DFT results

Q: What does ωB97X-D3(BJ) give for the product complex of the gas-phase ligand exchange NbH2F3 + AlH3 → NbH3F2 + AlH2F (singlet)?
A: The entropy at 298 K and 1 bar relative to the separated reactants is -141.4 J/(mol K), the F-Al distance (additional bond between the two reactants) is 1.86 Å, the F-Al Mayer bond order (additional bond between the two reactants) is 0.53 and the total Hirshfeld charge on the first reactant's atoms is -0.05 e.

Q: What does ωB97X-D3(BJ) give for the reactant complex of the gas-phase ligand exchange SiH2(CH2CH3)(N(CH3)2) + Zn(C2H5)2 → SiH(CH2CH3)2(N(CH3)2) + ZnH(C2H5) (singlet)?
A: The entropy at 298 K and 1 bar relative to the separated reactants is -189.5 J/(mol K), the N-Zn distance (additional bond between the two reactants) is 2.35 Å, the N-Zn Mayer bond order (additional bond between the two reactants) is 0.16 and the total Hirshfeld charge on the first reactant's atoms is 0.14 e.

Task: estimate the ωB97X-D3(BJ) result for the reactant complex of the gas-phase ligand exchange ZrCl4 + In(CH3)3 → Zr(CH3)Cl3 + In(CH3)2Cl (singlet).
Answer: entropy at 298 K and 1 bar relative to the separated reactants -188.0 J/(mol K), Zr-In distance (additional bond between the two reactants) 2.93 Å, Zr-In Mayer bond order (additional bond between the two reactants) 0.17, Zr-C distance (additional bond between the two reactants) 2.73 Å, Zr-C Mayer bond order (additional bond between the two reactants) 0.32 and total Hirshfeld charge on the first reactant's atoms -0.20 e

Task: estimate the ωB97X-D3(BJ) result for the reactant complex of the gas-phase protolysis Ga(CH3)3 + CH3CH2OH → Ga(CH3CH2O)(CH3)2 + CH4 (singlet).
Answer: entropy at 298 K and 1 bar relative to the separated reactants -157.8 J/(mol K) and total Hirshfeld charge on the first reactant's atoms -0.23 e

Task: estimate the ωB97X-D3(BJ) result for the product complex of the vapor-phase ligand redistribution RuCl4 + Al(C2H5)3 → Ru(C2H5)Cl3 + Al(C2H5)2Cl (singlet state) (remark: a ground state's spin is unsure).
Answer: entropy at 298 K and 1 bar relative to the separated reactants -202.8 J/(mol K)

Q: What does ωB97X-D3(BJ) give for the product-side complex in the gas-phase protolytic ligand exchange GaF<sub>3</sub> + HBr → GaBrF<sub>2</sub> + HF (singlet)?
A: The entropy at 298 K and 1 bar relative to the separated reactants is -112.3 J/(mol K) and the total Hirshfeld charge on the first reactant's atoms is -0.10 e.

Q: What does ωB97X-D3(BJ) give for the reactant complex of the gas-phase ligand exchange MoCp2Cl2 + BH3 → MoHCp2Cl + BH2Cl (singlet)?
A: The entropy at 298 K and 1 bar relative to the separated reactants is -154.0 J/(mol K) and the total Hirshfeld charge on the first reactant's atoms is 0.40 e.

Q: What does ωB97X-D3(BJ) give for the reactant complex of the gas-phase oxygen transfer Ru(CO)3 + N2O → RuO(CO)3 + N2 (singlet)?
A: The entropy at 298 K and 1 bar relative to the separated reactants is -147.8 J/(mol K), the Ru-N distance (additional bond between the two reactants) is 2.11 Å, the Ru-N Mayer bond order (additional bond between the two reactants) is 0.16 and the total Hirshfeld charge on the first reactant's atoms is -0.11 e.